Computed values

* rutile-phase TiO2 containing 2 Al in place of Ti and 1 vacant O site per 8 formula units, lowest-energy configuration found, (001) film epitaxially strained to RuO2, space group Cm, axes of the ideal rutile cell with a ≤ b: r2SCAN+rVV10 (remark: not checked against measurements; the film keeps a shear from its dopants' order; undoped rutile TiO2 comes out much too soft; includes local shifts around the defects) ionic polarisation (point-charge model, formal valences) 11.2 μC/cm²
* rutile TiO2 with 4 P_Ti + 1 V_Ti per 16 f.u., lowest-energy configuration found, relaxed to zero stress, space group P1, parent rutile axes with a ≤ b: DFT-LDA (remark: not checked against measurements; the rutile cell can't hold a distortion that may lower it; the cell is polar, so this may be a frozen ferroelectric's response; undoped rutile TiO2 comes out much too soft; includes local shifts around the defects) ionic polarisation (point-charge model, formal valences) 26.7 μC/cm²
* perovskite SrTiO3 with 6 Ba for Sr and 6 Zr for Ti in 8 formula units, one quasi-random cell, stress-free, space group Cm, pseudocubic axes a ≤ b ≤ c: DFT-LDA (remark: not checked against measurements; the cell is polar, so this may be a frozen ferroelectric's response; omits the quantum motion that keeps real SrTiO3 non-polar; includes local shifts around the defects) ionic polarisation (point-charge model, formal valences) 7.8 μC/cm²
* (111)-oriented SrTiO3/BaZrO3 perovskite superlattice, stress-free I-4 phase, 1/1 cation-plane repeat, referred to the pseudocubic cell with a ≤ b ≤ c: r2SCAN+rVV10 (remark: not checked against measurements; its symmetry isn't settled; omits the quantum motion that keeps real SrTiO3 non-polar) ionic polarisation (point-charge model, formal valences) 0.0 μC/cm²
* perovskite (BaTiO3)_8 containing 2 Ba-site La and 2 Ti-site Ga, Cm structure, one quasi-random supercell, no external stress, pseudo-cubic axes a, b, c from shortest to longest: DFT (PBEsol) (remark: not checked against measurements; the cell is polar, so this may be a frozen ferroelectric's response; includes local shifts around the defects) ionic polarisation (point-charge model, formal valences) 13.0 μC/cm²
* yttrium-doped TiO2 anatase with interstitial lithium (1 Y in place of Ti and 1 Li_int in 16 formula units), relaxed to zero stress, lowest-energy configuration sampled, SG P1, axes as in ideal anatase, a ≤ b: r2SCAN+rVV10 (remark: not checked against measurements; the cell is polar, so this may be a frozen ferroelectric's response; includes local shifts around the defects) ionic polarisation (point-charge model, formal valences) 2.6 μC/cm²